Calculated properties

Task: estimate the r²SCAN result for monoclinic sodium thallium sulfide Na$_5$TlS$_4$ in P2$_1$/m, no. 11.
Answer: nearest neighbours (Tl–S) 2.54 Å and nearest neighbours (Na–S) 2.71 Å

Task: estimate the r²SCAN result for triclinic zinc tantalum oxide Zn$_4$Ta$_2$O$_9$ in P-1, no. 2.
Answer: mean Bader basin volume (Zn) 9.9 Å³, mean Bader basin volume (Ta) 9.1 Å³ and mean Bader basin volume (O) 13.0 Å³

Q: What does r²SCAN+rVV10 give for monoclinic C$_{17}$H$_{16}$N$_4$ in Pc, no. 7?
A: The theoretical least direct gap is 1.40 eV.

Q: What does r²SCAN give for TaVMn2 in P4/mmm?
A: The volume is 12.9 Å³/atom.